Simulation summary

| compound | symmetry | functional | remark | ZrAu2Al–ZrPd2Al mixing energy (Fm-3m endmembers as reference) [meV/atom] |
|---|---|---|---|---|
| Zr-Pd-Au-Al compound Zr3Pd5AuAl3 | Imm2 | DFT-PBEsol | doubtful: the cell and its end members may not have kept one structure | -0.422 |
| Zr-Pd-Au-Al compound ZrPdAuAl | Imm2 | r2SCAN+SOC | doubtful: it includes the strain energy of another functional's geometry | -9.074 |
| Zr-Pd-Au-Al compound Zr3PdAu5Al3 | Imm2 | DFT-PBEsol | doubtful: the cell and its end members may not have kept one structure | -11.09 |